First-principles data

hybrid DFT (HSE06) run on CsCdRuBr₆ (cesium cadmium ruthenium bromide) in No. 5 finished: calculated band gap = 1.97 eV
hybrid DFT (HSE06) run on K₆GaAs₃ (potassium gallium arsenide) in No. 11 finished: calculated band gap = 1.00 eV
hybrid DFT (HSE06) run on AuGaSi (gold gallium silicide) in No. 12 finished: calculated band gap = 0.00 eV
DFT (r2SCAN) run on CdPdNpO₆ (cadmium palladium neptunium oxide) in No. 163 finished: calculated band gap = 1.51 eV
hybrid DFT (HSE06) run on Br1 Cl1 Se2 Zr2 in No. 25 finished: calculated band gap = 0.00 eV
hybrid DFT (HSE06) run on Sr2BiAlSe5 in Cmc21 finished: calculated band gap = 2.36 eV
DFT (r2SCAN) run on Zr2Co5ZnB2 in P4/mbm finished: calculated band gap = 0.00 eV
hybrid DFT (HSE06) run on BiSnMoO6 in P42nm finished: calculated band gap = 1.70 eV
DFT (r2SCAN) run on ZrRu₃Al₂ intermetallic in No. 123 finished: calculated band gap = 0.00 eV
hybrid DFT (HSE06) run on P3 S1 Sr6 in No. 14 finished: calculated band gap = 0.00 eV
DFT (r2SCAN) run on LaY₃ intermetallic in No. 194 finished: calculated band gap = 0.00 eV
DFT (r2SCAN) run on HfCoGa intermetallic in No. 189 finished: calculated band gap = 0.00 eV